Computed values

DFT-PBEsol predicts that the Ta₁₁W(010) surface [Cmmm] (film thickness 6.9 Å) has a surface energy of 2.66 J/m².
DFT-r2SCAN predicts that ordered CuIn₀.₅Al₀.₅SSe [C2] has a lattice constant a of 7.822 Å, a lattice constant b of 11.09 Å and a lattice constant c of 5.544 Å.
PET-OMAD-S (machine-learned potential) predicts that Y incorporated on the La sublattice in La₂Pd₃AuAs₄ [C222] (1/6 substitution) (remark: doubtful: it relaxed to a cell whose proportions differ from the given one's by over 8%) has a substitution energy of 0.73 eV.
DFT-PBEsol gives CuInTe₂ [Pmn2₁] a calculated gap between filled and empty levels of 0.000 eV.
PET-OMat-S (machine-learned potential) predicts that a neutral missing In atom in Ni₆In₂N [Fm-3m] (36-atom cell, μi = μi(pure element)) has a defect formation energy of 1.64 eV.
DFT-PBEsol gives a (100)-oriented slab of Ru₃CoAl₄ (thickness ≈ 8 Å, indexed as {110} in the underlying cubic cell, Si substituted for the outermost Al) a mean distance to the nearest neighbour of 2.461 Å, a height between the outermost atoms of 6.256 Å and a distance from a replaced site to the nearest atom of the rest of the film of 2.404 Å.
DFT (LDA) predicts that a (001)-oriented slab of Mn₂Zn₅ (approximately 10 Å in thickness, {11-23}-oriented with respect to the parent hexagonal axes) (remark: not the ground state) has a net moment of 0.85 μB per atom.
optB88-vdW gives a neutral missing Ta atom (6-fold site) in Zr₂Ta₄C₅Si [Pm] (calculated in a cell of 24 atoms) a density of states within about 0.4 eV of the Fermi level of 0.304 states/eV per atom.
vdW-DF-C09 gives Mg₆ZnGa₂ [P-62m] a density of states within about 0.4 eV of the Fermi level of 0.378 states/eV per atom.
DFT-r2SCAN predicts that the neutral N interstitial in Y₆Sb₅Se [C2/m] (36-atom cell, μi = μi(pure element)) has a defect formation energy of 0.26 eV.
MS-PBEl gives Cu₃Al₅ [C2/m] a density of states within about 0.2 eV of the Fermi level of 0.321 states/eV per atom.
HISS predicts that DyNi2Si2 [I4/mmm] has a calculated band gap of 0.00 eV.
TM gives a neutral Zr interstitial in ZrGaAl2 [P4/mmm] (32-atom cell) a density of states within about 0.4 eV of the Fermi level of 0.446 states/eV per atom.
DFT-PBEsol predicts that Ca₂La₂Ru [P4/mmm] has a density of states within about 0.4 eV of the Fermi level of 0.963 states/eV per atom.
DFT-PBEsol predicts that Ru incorporated on the Sb sublattice in Cu₃SbSe₄ [I-42m] (1/4 substitution) has a density of states within about 0.4 eV of the Fermi level of 0.424 states/eV per atom.
DFT-r2SCAN predicts that Al substituting for Ga (11-fold site) in CaPd4Ga6 [P-6m2] (5.56% Al) has a lattice constant a of 7.333 Å, a lattice constant c of 4.010 Å, a mean distance from the doped site to its 11 nearest neighbours of 2.795 Å and a change in volume per atom of -0.215 %.
DFT (LDA) gives Co incorporated on the Si sublattice in B20 NiSi [P2₁3] (1/16 substitution) a density of states within about 0.4 eV of the Fermi level of 0.367 states/eV per atom.
r²SCAN+D3(BJ) predicts that KPbBr₃ [Cmcm] (remark: doubtful: the result may have an error that comes from the set-up or the analysis) has a mean electron mass of 0.54 electron masses.
SCAN+rVV10 gives the (010) surface of TiTaAl4 [Cmcm] (6.1 Å film) a density of states within about 0.2 eV of the Fermi level of 0.467 states/eV per atom.
MACE-MPA-0 (machine-learned potential) gives Cd substituting for In in InAl3N4 [Cmmm] (1 in 4) a substitution energy of 1.30 eV.
rev-vdW-DF2 predicts that a neutral H interstitial in Na2AgP [Cmcm] (32-atom cell) has a calculated widest gap near the Fermi level of 0.712 eV and a calculated gap between filled and empty levels of 0.000 eV.
DFT-HSE06 predicts that the Cs₂NaTiBr₆(110) surface [Fm-3m] (film thickness 7.7 Å) has a calculated band gap of 2.71 eV.
DFT-PBEsol gives the (11-20) surface of Zr2TaSiC4 [P3m1] (6.8 Å film) an ionization potential of 3.42 eV.
HISS+SOC gives the Fr₂ScAgCl₆(110) surface [Fm-3m] (film thickness 7.3 Å) a calculated smallest direct gap of 5.513 eV.